amorphous SiO2 with 4.1 OH per nm², reaction O-H* + (O)2AlEt* → (O)3Al* + C2H6 (later ligand exchange; following O-H* + AlEt3 → O-AlEt2* + C2H6 and then O-H* + O-AlEt2* → (O)2AlEt* + C2H6; the grafted Al is bonded to two O of the surface), 1.45 nm² cell by r2SCAN+rVV10 (remark: may be largely strain; one patch of a glass that a learned potential made) → length of the new Al-O bond in the product 1.72 Å
amorphous HfO2 with 6.7 OH per nm², reaction O-H* + AlMe2(OiPr) → O-AlMe(OiPr)* + CH4 (first ligand exchange), 1.19 nm² cell by r2SCAN+rVV10 (remark: one patch of a glass that a learned potential made) → length of the new Al-O bond in the product 1.84 Å